Calculated properties

CHCHCHCHCCHCH* → CHCHCCHCHCHC* + H* on the Ni/Si-terminated NiSi(010) surface (lattice parameters b < a < c) | optB88-vdW//rev-vdW-DF2 (remark: not checked against measurements; the surface itself rearranges) | reaction energy (each species adsorbed separately) -0.64 eV
reaction Ti(CH3)Cl3* + Si* → Ti(CH3)Cl2* + SiCl* on Si/Ti-terminated C54-TiSi2(131) (axes a < b < c) | rev-vdW-DF2 (remark: this method puts whole depositions too far uphill) | reaction energy (each species adsorbed separately) 0.14 eV
GeSe (amorphous), reaction Ge-Se + HF → Ge-F + H-Se of one molecule with one Ge-Se bond, scissile bond of 2.4 Å chosen to give a low-energy product, attacked Ge center 4-fold coordinated by Se, departing Se 2-fold by Ge with a bond angle of 94° | rev-vdW-DF2 on r²SCAN+rVV10 geometries (remark: the same calculation in r2SCAN+rVV10 missed its lab check on reaction energies; a learned potential made the glass) | reaction energy (from the free gas and the empty glass, negative if favourable) -0.11 eV
CCHCC(O)CH2CH2CC* dissociation into CCCH2CH2CO* and CCHC* on Ir(100) | optB88-vdW//rev-vdW-DF2 (remark: not checked against measurements) | reaction energy (each species adsorbed separately) 0.25 eV
reaction AlH(CH3)2* → AlH(CH3)* + CH3* on Al-terminated RuAl(100) precovered with 2.5 Me-amd per nm², 1.61 nm² cell, Me-amd: N,N'-dimethylacetamidinate | r²SCAN+rVV10//rev-vdW-DF2 (remark: this method puts whole depositions too far uphill) | reaction energy (each species adsorbed separately) 0.19 eV
CH3CCHCCH3* → CH3CCHCCH2* + H* on Co/Si-terminated CoSi2(110) | RPBE//rev-vdW-DF2 (remark: not checked against measurements) | reaction energy (each species adsorbed separately) 0.46 eV
reaction Ru(cyclo[C(CHCH3)CHCHCHCH])* → Ru* + cyclo[C(CHCH3)CHCHCHCH]* on Ru/Si-terminated CsCl-type RuSi(110) precovered with 12.3 Si per nm², surface cell area 0.97 nm² | optB88-vdW//rev-vdW-DF2 (remark: this method puts whole depositions too far uphill; the surface itself rearranges) | reaction energy (each species adsorbed separately) 0.02 eV
elementary step H2O* → OH* + H* on CH2CHCH2-covered Rh(111) with 3.0 preadsorbed CH2CHCH2 per nm², surface cell area 1.01 nm² | rev-vdW-DF2 (remark: not checked against measurements) | reaction energy (each species adsorbed separately) -0.11 eV
HCOOH* dissociation into HCO* and OH* on Ru(10-15) with 8.9 preadsorbed CO per nm², surface cell area 1.35 nm² | RPBE//rev-vdW-DF2 (remark: not checked against measurements; the layer rearranges into a higher form than its reference, and a lower one may exist; the search may have missed a lower arrangement of the layer) | reaction energy (each species adsorbed separately) 0.29 eV
the reaction Al(CH3)ClF* → Al(CH3)F* + Cl* on Al-terminated D023-ZrAl3(110) | r²SCAN+rVV10//rev-vdW-DF2 (remark: this method puts whole depositions too far uphill) | reaction energy (each species adsorbed separately) 0.07 eV
La2Si2O7 (amorphous), reaction Si-O + H2 → Si-H + H-O of one molecule with one Si-O bond, at a representative 1.63 Å Si–O bond, with the attacked Si coordinated by 4 O, and the leaving O by 1 Si and 2 La at 103° and 134° to that bond | r²SCAN+rVV10 (remark: this method missed its lab check on reaction energies; a learned potential made the glass; other bonds change too; the search is unsure in glasses with a metal) | reaction energy (from the free gas and the empty glass, negative if favourable) 2.13 eV
a-BN with sp² hybridization, reaction B-N + HBr → B-Br + H-N of one molecule with one B-N bond, one representative bond, d(B–N) = 1.48 Å, forming ∠B–N–B = 105° and 108°, attacked B bound to 3 N, leaving N to 3 B | r²SCAN on r²SCAN+rVV10 geometries (remark: the same calculation in r2SCAN+rVV10 missed its lab check on reaction energies; the glass is a bond-switching model) | reaction energy (from the free gas and the empty glass, negative if favourable) 2.70 eV